Calculated properties

amorphous WO3 with 4.1 OH per nm² (a model of tungsten's native oxide), reaction MoCl5 → MoCl4* + Cl* at a full inhibitor layer of butylphosphonic acid (bound by BuPO3H2 + OH* → PC4H10O3* + H2O; 1.4 per nm²), less one molecule per cell,, 1.46 nm² cell, gas at 10 Pa by transition-state theory on optB88-vdW//r2SCAN+rVV10 (remark: not checked against measurements; an unconfirmed saddle; one patch of a glass that a learned potential made; with estimated vibrations) => log10 of the rate constant of the reaction from the adsorbed state in s⁻¹ (400 °C) 12.6
InGaZnO$_{4}$ (IGZO) [P2/m], zinc-on-gallium antisite (Zn$_{\mathrm{Ga}}$), Ga and Zn ordered in rows, charge +1, spin 1, about Cs symmetry, nucleus: O with 2 Ga at 1.91 to 2.15 Å and 2 Zn at 1.97 to 2.01 Å, 2.61 Å from the atom with the most spin, mean of 2 alike by r2SCAN on HSE06 geometries (remark: a mean over unlike nuclei or directions) => net spin on the atom (in its Voronoi cell) 0.053 electrons
single Mn adatom on freestanding graphene with a divacancy passivated by 4 H atoms, one per edge atom by RPBE on r2SCAN+rVV10 geometries (remark: not checked against measurements; assumes that the spin changes freely) => barrier to pass through the sheet from its deepest site 0.49 eV
SiMe2Cl2 adsorbed on bare Ge(100), with buckled dimers (p(2×2)), adsorbed as the whole molecule, 0.78 per square nanometre by r2SCAN+rVV10 (remark: this method missed its lab check; at best metastable, as a reacted form is lower in r2SCAN+rVV10) => adsorption energy (negative if bound) -0.55 eV
SiHF$_{2}$_ads → SiF$_{2}$_ads + H_ads on silicon-terminated TaSi$_{2}$(10$\bar{1}$2) by r2SCAN+rVV10//rev-vdW-DF2 (remark: not checked against measurements) => reaction energy (each species adsorbed separately) -0.10 eV
baddeleyite (zirconium dioxide), copper at an interstitial site (Cu$_{\mathrm{i}}$) by DD-RSH-CAM => distance from the Cu atom to its nearest neighbour, O (charge +3) 1.78 Å, distance from the Cu atom to its nearest neighbour, O (charge +2) 1.88 Å, distance from the Cu atom to its nearest neighbour, O (charge +1) 1.93 Å, distance from the Cu atom to its nearest neighbour, O (charge -1) 1.95 Å
bare W(110) slab, tetrakis(ethylmethylamido)hafnium adsorbed on a full inhibitor layer of 3-hexyne (bound by hexyne → C6H9* + ½ H2; 3.4 per nm²), simulation cell cross-section 1.48 nm² by rev-vdW-DF2//r2SCAN+rVV10 (remark: not checked against measurements) => molecular adsorption energy (negative if bound) -0.72 eV
O in place of N at the 180° domain wall on (10-10) in wurtzite AlN, the zigzag inversion boundary IDB*, at +2% biaxial strain across the polar axis, charge +1, one defect per 93 Å² of wall, wall moving held flat by r2SCAN on r2SCAN+rVV10 geometries (remark: not checked against measurements; uncorrected for its images' field, which can attract the wall) => barrier for the wall to step through the defect (easier direction) 2.382 eV, barrier for the wall to step through the defect (harder direction) 2.562 eV, highest overall climb for the wall to pass the defect (easier direction) 2.662 eV, highest overall climb for the wall to pass the defect (harder direction) 2.677 eV